Q: What does an optimally tuned hybrid with spin-orbit coupling give for RbCu2PaS4 (space group C2/m)?
A: The calculated energy gap is 2.01 eV.

Task: estimate the DD-r2SCANH with spin-orbit coupling result for GaAl3Ge4As4O24 (space group Cmm2).
Answer: calculated energy gap 5.05 eV

Task: estimate the r2SCAN meta-GGA result for Zr2GaAl3 (space group P63/mmc).
Answer: calculated energy gap 0.00 eV

Task: estimate the r2SCAN meta-GGA result for Cu3Ge (copper germanide) (space group Pm-3m).
Answer: calculated energy gap 0.00 eV